the FeCo(110) [Pm-3m]/LiBr(100) [Fm-3m] interface was studied in r2SCAN+rVV10, where its minimum atom–atom distance between film and substrate equals 2.73 Å and its potential step due to the interface dipole equals 1.55 eV.
the InAs(110) [F-43m]/Si(110) [Fd-3m] interface, coincidence cell 2 was studied in r2SCAN+rVV10, where its W_sep equals 1.66 J/m2, its minimum atom–atom distance between film and substrate equals 2.36 Å and its potential step due to the interface dipole equals -0.654 eV.
the GaN(10-10) [P6_3mc]/B6As(01-12) [R-3m] interface was studied in r2SCAN+rVV10, where its W_sep equals 3.32 J/m2, its minimum atom–atom distance between film and substrate equals 1.54 Å and its potential step due to the interface dipole equals -0.319 eV.
the MgO(100) [Fm-3m]/HfPdSn(100) [F-43m] interface was studied in r2SCAN+rVV10, where its W_sep equals 0.658 J/m2, its minimum atom–atom distance between film and substrate equals 2.28 Å and its potential step due to the interface dipole equals -1.04 eV.
Within r2SCAN+rVV10, a vertical In2Se3-oct/HgI2 heterostructure of monolayers is found to have an areal binding energy of 9.45 meV/Å^2, an interlayer distance of 3.56 Å and an interface dipole barrier of 0.0618 eV.
the Si(100) [Fd-3m]/ZrO2(100) [P4_2/nmc] interface was studied in r2SCAN+rVV10, where its W_sep equals 1.62 J/m2, its minimum atom–atom distance between film and substrate equals 1.70 Å and its potential step due to the interface dipole equals 2.44 eV.
the VRh3(110) [Pm-3m]/AlGaN2(100) [Pmc2_1] [wurtzite (11-20)] interface, coincidence cell 3 was studied in r2SCAN+rVV10, where its minimum atom–atom distance between film and substrate equals 1.80 Å and its potential step due to the interface dipole equals -0.282 eV.
Within HSE06 with r2SCAN's spin-orbit shift, SnS2 on TeO2 is found to have a computed bandgap of TeO2 of 3.67 eV and a computed bandgap of SnS2 of 2.46 eV.
Within r2SCAN+rVV10 with HSE06 band edges, Cu3NbS4(100) [P-43m] on a Rh2O3(100) [Pbcn] substrate is found to have a valence band offset ΔEv (positive if lower in Rh2O3) of -0.533 eV and a conduction band offset ΔEc (positive if lower in Rh2O3) of -0.517 eV.
the Mg2GeO4(110) [Fd-3m]/SiGe(110) [F-43m] interface was studied in r2SCAN+rVV10, where its W_sep equals 2.38 J/m2, its minimum atom–atom distance between film and substrate equals 1.67 Å and its potential step due to the interface dipole equals -0.846 eV.
Within r2SCAN+rVV10, Pm-3m MgAu(100) on Fm-3m MgO(100) (remark: this method failed a lab check: work of separation) is found to have a W_sep of 0.683 J/m2.
Within r2SCAN+rVV10 with HSE06 band edges, Ni3Sn4(001) [C2/m] on CaS(100) [Fm-3m] (remark: this method failed a lab check: a barrier's change between two metals on one substrate) is found to have an electron barrier height of 1.03 eV and a hole barrier height of 2.36 eV.
full-Heusler Ru2VGe was studied in r2SCAN, where its formation energy per atom equals -0.42 eV per atom.
a vertical WSSe/ZrS2 heterostructure of monolayers was studied in HSE06 with r2SCAN's spin-orbit shift, where its computed bandgap of ZrS2 equals 1.98 eV and its computed bandgap of WSSe equals 1.90 eV.
the PbF2(111) [Fm-3m]/CdSe(111)A [F-43m] interface, coincidence cell 4 was studied in r2SCAN+rVV10, where its W_sep equals 0.644 J/m2, its minimum atom–atom distance between film and substrate equals 2.32 Å and its potential step due to the interface dipole equals -0.477 eV.
hexagonal Hf6CoGeSb (space group P-6, hexagonal) was studied in r2SCAN, where its total magnetic moment per atom equals 0.00 μB per atom.
Within r2SCAN+rVV10, the Co2FeAl(111) [Fm-3m]/MgSb2O6(001) [P4_2/mnm] interface (remark: this method failed a lab check: work of separation) is found to have a W_sep of 3.50 J/m2.
orthorhombic V3WB2 (space group Amm2, orthorhombic) was studied in r2SCAN, where its K0 equals 272 GPa.
TiN(100) [Fm-3m] on NaF(100) [Fm-3m], coincidence cell 2 was studied in r2SCAN+rVV10 with HSE06 band edges (remark: this method failed a lab check: a barrier's change between two metals on one substrate), where its electron barrier height equals 2.47 eV and its hole barrier height equals 6.37 eV.
Within r2SCAN+rVV10, the NbN(10-12) [P-6m2]/CaS(100) [Fm-3m] interface, coincidence cell 2 is found to have a minimum atom–atom distance between film and substrate of 2.37 Å and a potential step due to the interface dipole of 1.39 eV.
Au(111) [Fm-3m] on K2PtCl6(111) [Fm-3m] was studied in r2SCAN+rVV10 with HSE06 band edges (remark: this method failed a lab check: a barrier's change between two metals on one substrate), where its electron barrier height equals 0.430 eV and its hole barrier height equals 2.50 eV.
Within PBEsol, monoclinic Ba4PbTi3O12 (space group Pm, monoclinic) is found to have a ρ of 6.74 g/cm3 and a ΔE vs. competing phases of 10 meV per atom.
MgO2H2(0001) [P-3m1] on a 4H SiC(0001)B substrate, coincidence cell 2 was studied in r2SCAN+rVV10 with HSE06 band edges, where its valence band offset ΔEv (positive if lower in SiC) equals -4.05 eV and its conduction band offset ΔEc (positive if lower in SiC) equals -0.652 eV.
Within r2SCAN+rVV10 with HSE06 band edges, Ag2F(10-10) [P-3m1] on GeO2(100) [P4_2/mnm] (remark: this method failed a lab check: a barrier's change between two metals on one substrate) is found to have an electron barrier height of 0.205 eV and a hole barrier height of 3.54 eV.
Within r2SCAN+rVV10, the Hf(10-10) [P6_3/mmc]/4H SiC(10-10) interface is found to have a minimum atom–atom distance between film and substrate of 2.26 Å and a potential step due to the interface dipole of -0.980 eV.
the BaZrO3(110) [Pm-3m]/Bi2Al4O9(100) [Pbam] interface was studied in r2SCAN+rVV10, where its W_sep equals 1.06 J/m2, its minimum atom–atom distance between film and substrate equals 2.36 Å and its potential step due to the interface dipole equals 1.33 eV.
the Cu(110) [Fm-3m]/BaSnO3(110) [Pm-3m] interface, coincidence cell 2 was studied in r2SCAN+rVV10, where its minimum atom–atom distance between film and substrate equals 1.91 Å and its potential step due to the interface dipole equals -0.132 eV.
an Os gate electrode on Al2O3 was studied in r2SCAN (remark: a learned potential made the glass), where its Φm of the separated electrode equals 4.92 eV and its W_sep (unrelaxed) equals 1.65 J/m2.
P63/mmc LaSeF(10-12) on F-43m SiC(110) was studied in r2SCAN+rVV10, where its W_sep equals 1.52 J/m2, its minimum atom–atom distance between film and substrate equals 1.67 Å and its potential step due to the interface dipole equals -1.90 eV.
Within r2SCAN+rVV10, YSc2Te3 (space group P63/mmc) is found to have a first-stage gravimetric Mg uptake capacity of 13.0 %.
tetragonal Ni2BeZn (space group P4/mmm, tetragonal) (partner: GaN(10-10), face: (1 0 3)) was studied in r2SCAN with HSE06's edges, where its electron Schottky barrier at the interface with GaN(10−10) from r2SCAN using HSE06 band edges equals 1.29 eV and its r2SCAN hole SBH in contact with GaN(10−10) using band edges from HSE06 equals 1.90 eV.
the CdTe(110) [F-43m]/CuInTe2(110) [I-42d] interface was studied in r2SCAN+rVV10, where its W_sep equals 0.826 J/m2, its minimum atom–atom distance between film and substrate equals 2.56 Å and its potential step due to the interface dipole equals -0.0727 eV.